crystal	space group	method	result
Eu1 Na1 O3 Zn1	P63mc, No. 186	r²SCAN	formation energy -2.21 eV per atom
Cl6 Cs2 K1 Y1	Fm-3m, No. 225	HSE	magnetic moment 0.00 μB per atom